Calculated properties

r²SCAN predicts that orthorhombic Pb2ZrSnO6 (Amm2, no. 38) has a longest center-to-vertex distance in the O coordination polyhedron of 2.173 Å. r²SCAN gives monoclinic ordered Hf0.25Ti0.75O2 (P2, no. 3) (+3% biaxial strain in the (001) plane) a longest center-to-vertex distance in the O coordination polyhedron of 2.221 Å and an out-of-plane strain normal to (001) of -2.492 %. PBEsol gives orthorhombic KLaTi2O6 (Amm2, no. 38) (+2% biaxial strain in the (001) plane) a longest center-to-vertex distance in the O coordination polyhedron of 2.047 Å and an out-of-plane strain normal to (001) of -1.249 %. r2SCAN+D3(BJ) gives triclinic H2SeO3 (P1, no. 1) (at 2 GPa) a longest center-to-vertex distance in the O coordination polyhedron of 1.715 Å and a change in cell volume of -7.712 %. PBEsol predicts that orthorhombic ZrSi2O6 (C222, no. 21) (-2.4% biaxial strain in the (001) plane) has a longest center-to-vertex distance in the O coordination polyhedron of 1.622 Å and an out-of-plane strain normal to (001) of 3.042 %. PBE gives triclinic CaGe2O5 (P-1, no. 2) (+3% uniaxial strain along [010]) a longest center-to-vertex distance in the O coordination polyhedron of 2.007 Å and an average lateral strain of -1.154 %. PBEsol gives orthorhombic dicalcium ruthenate (Cmce, no. 64) (-0.75% uniaxial strain along [010]) a longest center-to-vertex distance in the O coordination polyhedron of 2.252 Å and an average lateral strain of 0.275 %. PBE predicts that orthorhombic Ge2N2O (Cmc21, no. 36) (+0.5% biaxial strain in the (001) plane) has a longest center-to-vertex distance in the O coordination polyhedron of 1.794 Å and an out-of-plane strain normal to (001) of -0.059 %. PBEsol gives Ti2HfO5 (Cm) (-1.2% biaxial strain in the (001) plane) a longest center-to-vertex distance in the O coordination polyhedron of 2.231 Å and an out-of-plane strain normal to (001) of 0.904 %. PBEsol gives monoclinic Cu2TlSe2O10 (C2/m, no. 12) (-3% biaxial strain in the (001) plane) a longest center-to-vertex distance in the O coordination polyhedron of 1.893 Å. PBE gives orthorhombic bismuth antimonate (Cmmm, no. 65) a longest center-to-vertex distance in the O coordination polyhedron of 2.107 Å. PBEsol predicts that brookite titanium(IV) oxide (+0.5% biaxial strain in the (001) plane) has a longest center-to-vertex distance in the O coordination polyhedron of 2.057 Å. PBEsol predicts that orthorhombic Ba2ScTaO6 (Pmm2, no. 25) (-1% biaxial strain in the (010) plane) has a longest center-to-vertex distance in the O coordination polyhedron of 2.207 Å and an out-of-plane strain normal to (010) of 0.625 %. PBEsol gives monoclinic GeSi2O6 (C2, no. 5) (+3% biaxial strain in the (001) plane) a longest center-to-vertex distance in the O coordination polyhedron of 1.743 Å and an out-of-plane strain normal to (001) of -1.005 %. PBE gives triclinic Al2SnO5 (P-1, no. 2) (+0.8% biaxial strain in the (001) plane) a longest center-to-vertex distance in the O coordination polyhedron of 2.029 Å and an out-of-plane strain normal to (001) of -0.668 %. PBE predicts that monoclinic MgZn2O3 (Cm, no. 8) (+1% biaxial strain in the (010) plane) has a longest center-to-vertex distance in the O coordination polyhedron of 2.029 Å and an out-of-plane strain normal to (010) of -0.984 %. r²SCAN gives orthorhombic disodium disilicate (Ccc2, no. 37) (-0.5% biaxial strain in the (001) plane) a longest center-to-vertex distance in the O coordination polyhedron of 1.647 Å and an out-of-plane strain normal to (001) of 0.332 %. PBE predicts that orthorhombic Ti3VO8 (Immm, no. 71) (+1% uniaxial strain along [010]) has a longest center-to-vertex distance in the O coordination polyhedron of 2.012 Å and an average lateral strain of -0.122 %. PBE predicts that MnZnTiO4 (Imma) (-0.75% uniaxial strain along [001]) has a longest center-to-vertex distance in the O coordination polyhedron of 2.233 Å and an average lateral strain of 0.249 %. PBEsol predicts that orthorhombic ordered Zr0.5Ti0.5O2 (Pmn21, no. 31) has a longest center-to-vertex distance in the O coordination polyhedron of 2.112 Å. PBE gives orthorhombic Zn2CdO3 (Cmc21, no. 36) (+1% biaxial strain in the (001) plane) a longest center-to-vertex distance in the O coordination polyhedron of 2.266 Å and an out-of-plane strain normal to (001) of -1.137 %. PBEsol gives orthorhombic Ti2S3O (Amm2, no. 38) (+0.8% uniaxial strain along [010]) a longest center-to-vertex distance in the O coordination polyhedron of 2.038 Å and an average lateral strain of -0.105 %. rev-vdW-DF2 predicts that orthorhombic Bi2RuFeO6 (Pmm2, no. 25) (+1% biaxial strain in the (100) plane) (remark: doubtful) has a longest center-to-vertex distance in the O coordination polyhedron of 2.265 Å and an out-of-plane strain normal to (100) of -0.914 %. PBE gives orthorhombic Ba2Hf2O5S (Pmmm, no. 47) (at 3 GPa) a longest center-to-vertex distance in the O coordination polyhedron of 2.364 Å and a change in cell volume of -2.216 %. r²SCAN gives monoclinic CdSnO2 (P21/m, no. 11) (at 8 GPa) a longest center-to-vertex distance in the O coordination polyhedron of 2.357 Å and a change in cell volume of -10.10 %. PBE gives natrite (disodium carbonate) (-1.5% biaxial strain in the (001) plane) a longest center-to-vertex distance in the O coordination polyhedron of 1.300 Å and an out-of-plane strain normal to (001) of 1.592 %. LDA predicts that Si2CO6 (C2) (-1.5% biaxial strain in the (001) plane) has a longest center-to-vertex distance in the O coordination polyhedron of 1.609 Å and an out-of-plane strain normal to (001) of 0.892 %. PBEsol gives monoclinic Sc2GaAlO6 (Cm, no. 8) (+3.6% biaxial strain in the (100) plane) a longest center-to-vertex distance in the O coordination polyhedron of 2.199 Å and an out-of-plane strain normal to (100) of -3.092 %. PBEsol predicts that HfZr2TiO8 (Pm) (+1% uniaxial strain along [001]) has a longest center-to-vertex distance in the O coordination polyhedron of 2.172 Å and an average lateral strain of -0.423 %. PBE predicts that orthorhombic ditantalum pentoxide (Cmmm, no. 65) (+0.75% biaxial strain in the (001) plane) has a longest center-to-vertex distance in the O coordination polyhedron of 2.245 Å and an out-of-plane strain normal to (001) of -0.082 %. PBEsol gives orthorhombic Ca2Mg2OF6 (Pmmn, no. 59) (-1% biaxial strain in the (001) plane) a longest center-to-vertex distance in the O coordination polyhedron of 2.224 Å and an out-of-plane strain normal to (001) of 0.691 %. PBE predicts that orthorhombic TiNbO4 (Cmmm, no. 65) (+1% uniaxial strain along [001]) has a longest center-to-vertex distance in the O coordination polyhedron of 2.044 Å and an average lateral strain of -0.325 %.